Calculated properties

Q: What does ωB97X-D3(BJ) give for the vapor-phase conversion of RuF5 to Ru(N(CH3)2)F4 by ligand exchange with SiH3N(CH3)2 (byproduct SiH3F)?
A: The Ru–N internuclear separation for the new bond in the first-listed product is 1.77 angstrom, the Mayer bond order between the newly bonded Ru and N atoms in the first product is 1.42, the charge on Ru in the first product from Hirshfeld population analysis is 0.84 e, the length of the newly formed Si–F bond in the second product is 1.61 angstrom, the Mayer bond order of the new Si-F bond in the second product is 1.06 and the q_Hirshfeld(Si) in product 2 is 0.43 e.